Calculated properties

Q: What does hybrid DFT (HSE06) give for Fe on Ga's site next to O on N's site in wurtzite GaN (P63mc) (charge 0, spin 2, about Cs symmetry, nucleus: N with 3 Ga at 1.90 to 1.92 Å and 1 Fe at 2.07 Å, 2.07 Å from the atom with the most spin)?
A: The ¹⁴N A-tensor eigenvalue of smallest magnitude is 2.15 MHz, the principal component of A(¹⁴N) with the second-largest magnitude is 2.89 MHz, the largest-magnitude principal component of the nitrogen-14 hyperfine interaction is 4.30 MHz and the core spin-polarisation contribution to the ¹⁴N Fermi contact term is -0.39 MHz.

Task: estimate the hybrid DFT (HSE06) result for the F_{O}–N_{O} pair in monoclinic zirconium(IV) oxide (#14) (charge +1, spin 1/2, on the O site with 3 Zr at a mean 2.09 Å and the O site with 3 Zr at a mean 2.09 Å, about C1 symmetry, nucleus: N with 3 Zr at 2.13 to 2.20 Å, part of the defect and with the most spin) (remark: this charge is never the stable one).
Answer: ¹⁴N A-tensor eigenvalue of smallest magnitude -19.3 MHz, principal component of A(¹⁴N) with the second-largest magnitude -19.9 MHz, largest-magnitude principal component of the nitrogen-14 hyperfine interaction 89.3 MHz and core spin-polarisation contribution to the ¹⁴N Fermi contact term -36.9 MHz

Task: estimate the hybrid DFT (HSE06) result for the Ga_{Sn}–N_{O} pair in rutile tin(IV) oxide (charge -1, spin 1/2, about C2v symmetry, nucleus: N with 1 Ga at 2.03 Å and 2 Sn at 2.11 Å, part of the defect and with the most spin).
Answer: ¹⁴N A-tensor eigenvalue of smallest magnitude -10.4 MHz, principal component of A(¹⁴N) with the second-largest magnitude -11.3 MHz, largest-magnitude principal component of the nitrogen-14 hyperfine interaction 114 MHz and core spin-polarisation contribution to the ¹⁴N Fermi contact term -43.0 MHz

Q: What does hybrid DFT (HSE06) give for the N_{O}–Va_{Mg} pair in magnesium monoxide (MgO) (charge +1, spin 1, about Cs symmetry, nucleus: N with 1 O at 1.30 Å and 1 Mg at 2.17 Å, part of the defect and with the most spin)?
A: The ¹⁴N A-tensor eigenvalue of smallest magnitude is -2.64 MHz, the principal component of A(¹⁴N) with the second-largest magnitude is 56.7 MHz, the largest-magnitude principal component of the nitrogen-14 hyperfine interaction is 60.6 MHz and the core spin-polarisation contribution to the ¹⁴N Fermi contact term is -39.0 MHz.

Q: What does hybrid DFT (HSE06) give for the Al_{B}–B_{N} pair in h-boron nitride (at the measured lattice, charge -1, spin 1/2, about Cs symmetry, nucleus: N with 3 B at 1.43 to 1.47 Å, 2.51 Å from the atom with the most spin, mean of 2 alike)?
A: The ¹⁴N A-tensor eigenvalue of smallest magnitude is 8.46 MHz, the principal component of A(¹⁴N) with the second-largest magnitude is 8.53 MHz, the largest-magnitude principal component of the nitrogen-14 hyperfine interaction is 14.1 MHz and the core spin-polarisation contribution to the ¹⁴N Fermi contact term is -1.50 MHz.

Task: estimate the hybrid DFT (HSE06) result for Se_{N} in beta-trisilicon tetranitride (charge +2, spin 1/2, on the N site with 3 Si at a mean 1.73 Å, about C3h symmetry, nucleus: N with 3 Si at 1.73 Å, 5.76 Å from the atom with the most spin, mean of 2 alike).
Answer: ¹⁴N A-tensor eigenvalue of smallest magnitude 0.02 MHz, principal component of A(¹⁴N) with the second-largest magnitude 0.02 MHz, largest-magnitude principal component of the nitrogen-14 hyperfine interaction 2.17 MHz and core spin-polarisation contribution to the ¹⁴N Fermi contact term -0.66 MHz

Q: What does hybrid DFT (HSE06) give for Fe_{Al} in aluminium nitride (AlN) (charge 0, spin 5/2, about C3v symmetry, nucleus: N with 3 Al at 1.88 Å and 1 Fe at 1.97 Å, 1.97 Å from the atom with the most spin)?
A: The ¹⁴N A-tensor eigenvalue of smallest magnitude is 3.20 MHz, the principal component of A(¹⁴N) with the second-largest magnitude is 3.20 MHz, the largest-magnitude principal component of the nitrogen-14 hyperfine interaction is 5.96 MHz and the core spin-polarisation contribution to the ¹⁴N Fermi contact term is -1.59 MHz.